[LDA] β-Si3N4 in P63/m, (0001) surface, 7.2 Å film: avg. NN distance r_NN = 1.669 Å, slab thickness between the outermost nuclei = 6.341 Å, shortest interatomic contact = 1.598 Å
[GFN1-xTB (tight binding)] carborundum (SiC) in No. 44: hole effective mass m_h* harmonically averaged over directions = 0.714 m_0, Γ-point frequency of the computational cell's topmost phonon branch = 829.5 1/cm, mixing enthalpy (reference states: Si and C, both in space group I4/mmm) = 202.6 meV per atom [observed: SiC (α, P63mc): hole mass 1 m_e (weighted average)]
[RPBE] NbReSi in No. 189: density of states within about 0.2 eV of the Fermi energy = 0.692 states/eV per atom
[RPBE] Na3SbO3 in No. 217, neutral vacancy on the Sb sublattice, relative to the pure elements, supercell of 28 atoms (remark: doubtful: it includes the strain energy of another functional's geometry): E_f = 7.17 eV